First-principles data

formula  case  theory  remark  result
α-cristobalite SiO₂(101) surface with 4.9 single silanol groups per nm²  O atom (in Cl3HHfInO2; bonded to H and In; accepting an H bond from O) of the adsorbed product of the step In-O-H* + HfCl4 → In-O-HfCl3* + HCl (earlier: InMe3 binds at O-H and loses Me as CH4, then H2O replaces the grafted group's Me with OH, releasing CH4 (twice)), coverage 0.61 per nm²  r²SCAN ΔSCF on r²SCAN+rVV10 geometries  not checked against measurements; the product may have lower forms  O 1s binding energy shift relative to O bonded to 2 H in gas-phase H₂O -2.17 eV; initial-state O 1s chemical shift referenced to O bonded to 2 H atoms in the free H₂O molecule 0.42 eV; final-state contribution to the O 1s core-level shift relative to O bonded to 2 H in gas-phase H₂O -2.59 eV
an O vacancy in amorphous InGaZnO4 of low density (5.24 g/cm³)  mean over samples, Fermi level at the conduction band minimum, against ½O2  r2SCAN  a learned potential made the glass; not checked against measurements  min. E_f over sites (charge state +2) 2.18 eV; min. E_f over sites (charge state 0) 2.62 eV